Zn2As2O7 (zinc pyroarsenate) (C2/m), uniaxial [010] strain of +1% | DFT (PBE) | average electron effective mass: 0.27 m₀
Ga2SeS (P63mc) | revPBE+D3 | average electron effective mass: 0.16 m₀
Pb2SbBr (P3m1), -0.75% biaxial strain in the (0001) plane | DFT (PBE) | average electron effective mass: 0.38 m₀
HfSiC2 (P3m1) | DFT (PBE) | average electron effective mass: 0.60 m₀
Hf2Zr3O10 (R-3m), +2% biaxial strain in the (0001) plane | RPBE | average electron effective mass: 0.90 m₀
Pb2ZrSnO6 (P4/mmm) | r2SCAN meta-GGA | average electron effective mass: 0.30 m₀
In3AlN4 (Pm) | DFT (PBEsol) | average electron effective mass: 0.07 m₀
Sr2HfTiO6 (Pmm2) | DFT (PBE) | average electron effective mass: 1.80 m₀
Sn3S5Se (P3m1), at p = 1.5 GPa | DFT-LDA | average electron effective mass: 0.29 m₀
ZrTiO4 (zirconium titanate) (P-4m2), at p = 5 GPa | r2SCAN meta-GGA (remark: doubtful) | average electron effective mass: 1.12 m₀
Mg2Zn3O5 (Cm), +4.5% shear, axes [010] and [001] | DFT (PBEsol) | average electron effective mass: 0.24 m₀
Sb2S3 (diantimony trisulfide) (C2/m), uniaxial [100] strain of -1.5% | PBE+D3(BJ) | average electron effective mass: 0.25 m₀
Hf2ZrS6 (C2/m) | DFT (PBEsol) (remark: doubtful) | average electron effective mass: 0.55 m₀
In2Al5PAs6 (Cm) | r2SCAN meta-GGA (remark: doubtful) | average electron effective mass: 0.36 m₀
WMoSe2Te2 (Cm), uniaxial [010] strain of +2.4% | DFT-LDA | average electron effective mass: 0.55 m₀
Ga2AlP3 (P3m1) | DFT (PBEsol) | average electron effective mass: 0.36 m₀